formula; case; theory; remark; result
C at the Σ = 9 (114)[1-10] symmetric tilt grain boundary in bcc Mo; interstitial, 1.19 solute atoms/nm²; r²SCAN + Landauer transport; this method missed its lab check on pure metals' clean boundaries; "specific resistance added to the clean boundary's -0.015 fΩ m²; specific resistance 0.876 fΩ m²; mean electron reflection probability 51.9 %; Landauer conductance per area 0.5919 ×10¹⁵ S/m²"
C at the Σ7 (21-30)[0001] symmetric tilt grain boundary in hcp Ru; interstitial, 3.28 solute atoms per nm²; PBEsol + Landauer transport; "the same calculation in r2SCAN missed its lab check on pure metals' clean boundaries; may not be converged"; "specific resistance added to the clean boundary's 0.108 fΩ m²; specific resistance 0.687 fΩ m²; mean electron reflection probability 50.0 %; Landauer conductance per area 0.7279 ×10¹⁵ S/m²"
interstitial F at the asymmetric 52.2° grain boundary (3 -4 0)/(2 -11 10) (Σ75) in fcc Cu; site ranked 33 of 62 from the most stable by a learned potential, 1.04 solute atoms per nm²; PBEsol + Landauer transport; "the same calculation in r2SCAN missed its lab check on pure metals' clean boundaries; the solute changed the boundary's structure"; "specific resistance added to the clean boundary's 0.085 fΩ m²; specific resistance 0.280 fΩ m²; mean electron reflection probability 24.7 %; Landauer conductance per area 0.8805 ×10¹⁵ S/m²"
P impurity in the coherent twin boundary (Σ3 [1-10](111) symmetric tilt) of FCC Ir; Ir-site substitution, solute areal density 3.12 nm⁻²; LAK + Landauer transport; "the same calculation in r2SCAN missed its lab check on pure metals' clean boundaries; may not be converged"; "specific resistance added to the clean boundary's 0.314 fΩ m²; specific resistance 0.414 fΩ m²; mean electron reflection probability 43.4 %; Landauer conductance per area 1.049 ×10¹⁵ S/m²"
Cl-doped asymmetric Σ75 (3 -4 0)/(2 -11 10) grain boundary (52.2°) in CsCl-type RuAl; lowest arrangement found, 3.0 solute atoms per nm²; r²SCAN + Landauer transport; "this method missed its lab check on pure metals' clean boundaries; the solute changed the boundary's structure; a lower structure may exist"; "specific resistance added to the clean boundary's 0.64 fΩ m²; specific resistance 1.98 fΩ m²; mean electron reflection probability (incident from the (3 -4 0) grain) 72.9 %; mean electron reflection probability (incident from the (2 -11 10) grain) 73.0 %; Landauer conductance per area 0.3678 ×10¹⁵ S/m²"